[RPBE//rev-vdW-DF2] OC(O)CHCO* fragmentation step giving CHC(O)O* + CO* on an Rh(100) slab (remark: not checked against measurements): ΔrE for separately adsorbed species = -0.87 eV
[ωB97M-V/SMD//B3LYP-D4] the intermediate in the aqueous cleavage of the Sn-O bond of Sn(OH)3-OSn(OH)3 (a cluster model of SnO2) by F⁻, 6 further explicit waters, etchant at 1 mol/L, a path on which the metal first binds the new group; at this point: with the bond whole and a new group other than water on the metal: Sn-O Wiberg bond order (bond to the leaving group) = 0.42, IAO atomic charge at the Sn centre = 1.97 e, IAO atomic charge on the departing O atom = -0.86 e, Wiberg index of the Sn–F bond just formed = 0.42
[binary-encounter-Bethe (BEB) theory on G0W0 levels//ωB97X-D3(BJ)] gaseous [GaI3]2, name: gallium triiodide dimer (remark: not checked against measurements): E(σ_max) for electron-impact ionization = 56 eV
[LAK on r2SCAN geometries] non-crystalline In–Ga–Zn oxide with [In]:[Ga]:[Zn] = 1:2:1, Zn atom (bonded to 4 O; 2.33 Å from the defect) at interstitial H (charge -1; as a hydroxyl; nearest metals Zn at 2.3 Å, Zn at 2.4 Å, Ga at 2.6 Å, Zn at 2.8 Å and Ga at 3.1 Å) (remark: such values missed their lab check; a learned potential made the glass; metals trap two of the electrons, and in HSE06 such forms are almost never as stable as charge +1): ⁶⁷Zn C_Q = 27.7 MHz
[HISS] InGaZnO4 (P2/m), Sn on Ga's site next to a vacancy of Zn, with its cations ordered, net spin 1 μB at charge 0 and 0 μB at charge -1 (remark: one charge is never the lowest (negative U); such values missed their lab check): vertical optical emission energy, conduction band to defect, charge 0 before capture = 1.30 eV, optical ionization energy (vertical) for electron detrapping from charge -1 = 3.81 eV, vertical emission energy for radiative capture of a hole by the defect in charge state -1 = 0.23 eV, vertical optical transition energy for hole ionization at q = 0 = 2.74 eV
[BEEF-vdW on rev-vdW-DF2 geometries] diamond(111), with one H on each top C atom, ordered monolayer of the alkene C8H8 (C-H* + R-CH=CH2 → C-CH2CH2R*, R = phenyl), 3.65 molecules per nm², 1 per cell (remark: this kind of calculation missed its lab check; such changes were mostly too negative): surface-dipole contribution to the work function change on coating (vacuum-level step, no band bending) = -0.04 eV
[RPBE on r2SCAN+rVV10 geometries] shorted metal-ferroelectric-metal structure of Pca2_1 Hf0.5Zr0.5O2(001) with Ta-terminated TaN(111) as top and bottom electrodes, 8 cation planes thick, ordered alloy, rock-salt TaN strained to fit the film, abrupt single-domain model, polarization counted from cubic fluorite, with 1/2 O removed for each outermost cation at its top interface, polarized away from the top interface (remark: not checked against measurements; an electrode reconstructed): out-of-plane internal field E_int in the film (positive if parallel to the polarization) = 3.1 MV/cm
[LAK on r2SCAN geometries] a-In2O3, In atom (neighbours O at 2.01, 2.10, 2.12 and 2.65 Å; nearest metal In at 3.09 Å; 2.46 Å from the defect) with the most spin in its sphere at an O vacancy holding one H (charge 0; as H on metal; the missing O was bonded to 4 In; nearest metals In at 2.4 Å, In at 2.5 Å, In at 2.5 Å, In at 2.5 Å and In at 2.6 Å) (remark: a learned potential made the glass; it may ionize in a larger cell; this form is never the stable one in HSE06): s-projected atomic spin population (PAW sphere) = 0.114 electrons, p-projected spin density integrated over the atomic PAW sphere = 0.086 electrons, atomic d spin population ρd within the PAW radius = 0.001 electrons